Computed values

## thermal ALD of WSi2 on Si-terminated tetragonal WSi2(112) using WO2Cl2 and then Si2H6, doses: 10 Pa for 2 s then 100 Pa for 10 s, with 5 s purges
a mean-field microkinetic model on RPBE//rev-vdW-DF2 (worse than guessing on published processes) results
remark: this model missed its lab check; some by-products' volatility is assumed; saturation is unsure, as dense layers rebuild the surface; no growth of WSi2, with solid SiO2 favoured; that may be false, as this functional puts deposition too far uphill; not yet steady
net Si growth per cycle (100 °C): 0.00 atoms/nm²
net W growth per cycle (100 °C): 0.0072 atoms/nm²
net Si growth per cycle (200 °C): 0.00 atoms/nm²
net W growth per cycle (200 °C): 0.00 atoms/nm²
net Si growth per cycle (300 °C): 0.092 atoms/nm²
net W growth per cycle (300 °C): 0.00 atoms/nm²

## TiCl4/SiH3Cl thermal ALD process for TiSi2 on Si-terminated TiSi2(111) (C54 phase), doses: 10 Pa for 2 s then 100 Pa for 10 s, with 5 s purges
a mean-field microkinetic model on r2SCAN+rVV10//rev-vdW-DF2 (worse than guessing on published processes) results
remark: this model missed its lab check; some by-products' volatility is assumed; saturation is unsure, as dense layers rebuild the surface; self-limited growth
net Si growth per cycle (400 °C): 3.6 atoms/nm²
net Ti growth per cycle (400 °C): 1.8 atoms/nm²

## TaI5/SiHCl3/H2 thermal ALD of TaSi2 (dosed in that order) on Si-terminated TaSi2(10-12), doses: 10 Pa for 2 s then 100 Pa for 10 s then 100 Pa for 10 s, with 5 s purges
a mean-field microkinetic model on r2SCAN+rVV10//rev-vdW-DF2 (worse than guessing on published processes) results
remark: this model missed its lab check; growth from the precursor alone may be false; saturation is unsure, as dense layers rebuild the surface; no growth of TaSi2, with solid Ta3I7 favoured; that may be false, as this functional puts deposition too far uphill
net Si growth per cycle (200 °C): 0.00 atoms/nm²
net Ta growth per cycle (200 °C): 0.00 atoms/nm²